DFT results

| crystal | symmetry | system | method | remark | result |
|---|---|---|---|---|---|
| orthorhombic strontium erbium copper sulfide (SrErCuS3) | Cmcm | (001)-oriented surface, top layer a half-occupied layer of SrCuS, then S | r²SCAN | - | outward relaxation of surface Sr atoms relative to the slab center -0.68 Å; outward relaxation of surface S atoms relative to the slab center 0.05 Å; outward relaxation of surface Cu atoms relative to the slab center -0.30 Å |
| La2Ni3Ru | R-3m | (10-11) surface, ending in half a plane of Ni over La | r²SCAN | - | outward relaxation of surface Ni atoms relative to the slab center -0.34 Å |
| orthorhombic scandium telluride (Sc7Te) | Cmcm | (010)-oriented surface, top layer 2 Sc, then Sc | r²SCAN | - | half the trace of the surface stress tensor (tensile positive) 0.6 N/m |
| Zn2TiO4 | P4322 | Nb on Ti's site | r²SCAN with HSE06 band edges | further charges may be stable | photoluminescence linewidth at room temperature for recombination of a valence-band hole with the defect in charge state 0 0.61 eV |
| monoclinic SrSiN2 | P2_1/c | point defect Sr_{i}, in the growth that favours it most | r²SCAN with HSE06 band edges | further charges may be stable | defect formation energy at the valence band maximum (q = +2) 0.77 eV; defect formation energy at the valence band maximum (q = +1) 3.84 eV; defect formation energy at the valence band maximum (q = 0) 7.49 eV |
| orthorhombic hafnium dioxide | Pca2_1 | Sr_{Hf}-Al_{Hf} complex | PBE0 | - | metastable charge-state transition level (+2/+1) referenced to the VBM 0.80 eV |
| triclinic scandium sesquisulfide | P-1 | point defect H_{i}, in the growth that favours it most | r²SCAN with HSE06 band edges | - | energy of defect formation with the Fermi level at the gap centre 1.06 eV |
| cubic Ga4Sb3As | P-43m | point defect V_{As}, in the growth that favours it most | r²SCAN+rVV10 with HSE06 band edges | further charges may be stable | defect formation energy at the valence band maximum (q = +3) 3.29 eV; defect formation energy at the valence band maximum (q = +2) 3.20 eV; defect formation energy at the valence band maximum (q = +1) 2.69 eV; defect formation energy at the valence band maximum (q = 0) 2.98 eV; defect formation energy at the valence band maximum (q = -1) 3.10 eV; defect formation energy at the valence band maximum (q = -2) 3.84 eV |
| triclinic C16H20Cl2FeMnN6O2 | P-1 | (10-1)-oriented surface, top layer 3 H, then H, from the bulk band edges | HSE06 | - | E_vac − E_VBM 5.47 eV |
| 4H-carborundum | - | P_{C}-As_{Si} complex | HSE06 | As_Si–P_C(0) can rearrange into a lower defect | metastable charge-state transition level (+1/0) referenced to the VBM 2.47 eV; metastable charge-state transition level (+1/0) under the CBM 0.67 eV |
| baddeleyite (zirconium oxide) | - | Y_{Zr}-C_{O} complex | r²SCAN | - | lowest energy found at a separation of 4.63 Å relative to the nearest-neighbor pair (charge state -3) -0.45 eV; lowest energy found at a separation of 4.94 Å relative to the nearest-neighbor pair (charge state -3) -0.51 eV |
| monoclinic BeNa2B2O5 | C2/c | point defect Be_{i} | r²SCAN with HSE06 band edges | - | number of unpaired electrons in the +2 charge state 0.00; number of unpaired electrons in the 0 charge state 0.00; number of unpaired electrons in the -1 charge state 1 |
| Y4Al2O9 | P21/c | (001) surface, ending in half a plane of O over O, Y, Y, O, O, Al, AlO3, Y, Y, O, O, O, O, Y, Y, AlO3, Al, O, O, Y, Y, O and 2 O, from the bulk band edges | r²SCAN | - | E_vac − E_VBM 6.17 eV |
| Zn3Te2Se | Cc | self-trapped hole | r²SCAN+rVV10 | no self-trapped carrier was found | EST 0.00 eV |
| orthorhombic intermetallic Sm3DyHo4 | Pmn2_1 | neutral point defect V_{Dy}, Dy-rich | r²SCAN | - | formation energy 1.96 eV |
| triclinic SrZrP2O8 | P-1 | point defect Cl_{O}, site 2i at 0.31 0.9 0.58, in the growth that favours it most | r²SCAN with HSE06 band edges | - | energy of defect formation with the Fermi level at the gap centre 1.74 eV |